DFT results

r²SCAN+rVV10 run on Co3NbP2 (space group No. 38) finished: calculated bandgap = 0.00 eV
r2SCAN run on GaNbO6Ru (space group No. 2) finished: site magnetic moment (max.) = 1.00 Bohr magnetons, saturation magnetic polarisation J_s = 0.01 T, abs(P(E_F)) = 52 %